At the DLPNO-CCSD(T)/CBS//B3LYP-D4 plus ωB97M-V/SMD solvation with no outer waters and a literature proton hydration energy level, the 2-electron reduction of [Au(OH)2(H2O)2]⁺ to [Au(OH)2]⁻ and 2 H2O in aqueous solution (remark: the same calculation in ωB97M-V/SMD missed its lab check; the method's mean absolute error on like measurements is 0.29 V) shows a standard potential E° vs. SHE of 1.17 V. According to PBE0-D3(BJ)/SMD//B3LYP-D4 with no outer waters, the aqueous half-reaction [Cu(OH)(H2O)5]⁺ + H⁺ + e⁻ ⇌ [Cu(H2O)4]⁺ + 2 H2O (remark: the same calculation in ωB97M-V/SMD missed its lab check; the method's mean absolute error on like measurements is 0.38 V) has a standard potential E° vs. SHE of 0.89 V. At the r2SCAN-D4/SMD//B3LYP-D4 with no outer waters level, the aqueous half-reaction [RuO3(OH)(H2O)]⁻ + H2O + 2 H⁺ + 2 e⁻ ⇌ [Ru(OH)5(H2O)]⁻ (remark: the same calculation in ωB97M-V/SMD missed its lab check; the method's mean absolute error on like measurements is 0.26 V) shows a standard potential E° vs. SHE of 0.54 V. According to PBE0-D3(BJ)/SMD//B3LYP-D4 with 12 explicit outer waters, the aqueous half-reaction [Ru(OH)4(H2O)2] + e⁻ ⇌ [Ru(OH)4(H2O)2]⁻ (remark: the method's mean absolute error on like measurements is 0.19 V) has a standard potential E° vs. SHE of 0.12 V.